When Cu2ZnGeS4 (I-42m) is measured, the band gap is 2.25 eV (stannite, 300 K, direct). When stannite CZGeS is calculated with HSE, the computed smallest valence-to-conduction band separation at the same k-point is 1.64 eV and the computed band gap in the presence of spin-orbit coupling is 1.62 eV.
When Rb₂MnI₂Cl₄ [I4/mmm] is calculated with HSE, the computed smallest valence-to-conduction band separation at the same k-point is 1.17 eV.
We ran HSE on InWO₄Cl [C2/m] and found that its computed smallest valence-to-conduction band separation at the same k-point is 5.61 eV, its computed band gap in the presence of spin-orbit coupling is 5.58 eV and its computed min. direct gap (incl. SOC) is 5.59 eV.
When C18H22N8O2S2 [P-1] is calculated with HSE, the computed smallest valence-to-conduction band separation at the same k-point is 4.29 eV and the computed band gap in the presence of spin-orbit coupling is 4.19 eV.
When C10H12F6FeN4O6S2 [P-1] is calculated with r2SCAN+rVV10, the computed smallest valence-to-conduction band separation at the same k-point is 1.30 eV.
When Ba₃Ga₁₀GeO₂₀ [C2/m] is calculated with HSE, the computed smallest valence-to-conduction band separation at the same k-point is 4.77 eV and the computed band gap in the presence of spin-orbit coupling is 4.71 eV.
We ran HSE on Rb₃Th₂NpN₆ [C2/m] and found that its computed smallest valence-to-conduction band separation at the same k-point is 2.12 eV, its computed band gap in the presence of spin-orbit coupling is 1.82 eV and its computed min. direct gap (incl. SOC) is 1.82 eV.
We ran HSE on Y₂HfO₅ [Cmcm] and found that its computed smallest valence-to-conduction band separation at the same k-point is 5.94 eV, its computed band gap in the presence of spin-orbit coupling is 5.79 eV and its computed min. direct gap (incl. SOC) is 5.91 eV.
We ran HSE on K₃Fe₂Cl₉ [P-3m1] and found that its computed smallest valence-to-conduction band separation at the same k-point is 2.98 eV.
When ZnPtF₆ [R-3] is calculated with HSE, the computed smallest valence-to-conduction band separation at the same k-point is 4.37 eV, the computed band gap in the presence of spin-orbit coupling is 4.28 eV and the computed min. direct gap (incl. SOC) is 4.28 eV.
We ran HSE on TlVHCl₆ [P1] and found that its computed smallest valence-to-conduction band separation at the same k-point is 2.41 eV and its computed band gap in the presence of spin-orbit coupling is 2.34 eV.
When ZrTiPd₂Sn₂ [Pm] is calculated with HSE, the computed smallest valence-to-conduction band separation at the same k-point is 0.69 eV, the computed band gap in the presence of spin-orbit coupling is 0.66 eV and the computed min. direct gap (incl. SOC) is 0.66 eV.
When C₁₀H₈CoN₁₄ [C2/c] is calculated with HSE, the computed smallest valence-to-conduction band separation at the same k-point is 3.50 eV.
When Ba2AuBi [Fm-3m] is calculated with HSE, the computed smallest valence-to-conduction band separation at the same k-point is 1.15 eV, the computed band gap in the presence of spin-orbit coupling is 0.56 eV and the computed min. direct gap (incl. SOC) is 0.86 eV.
When TlPbSeI [R3m] is calculated with HSE, the computed smallest valence-to-conduction band separation at the same k-point is 1.58 eV, the computed band gap in the presence of spin-orbit coupling is 0.89 eV and the computed min. direct gap (incl. SOC) is 1.06 eV.
When YCl3·6H2O [P2/c] is calculated with HSE, the computed smallest valence-to-conduction band separation at the same k-point is 7.05 eV and the computed band gap in the presence of spin-orbit coupling is 7.05 eV.